Computed values

According to LDA, Ca2LaNbO6 (space group R-3) (remark: doubtful: it includes the strain energy of another functional's geometry) has an enthalpy of formation of -3.36 eV per atom.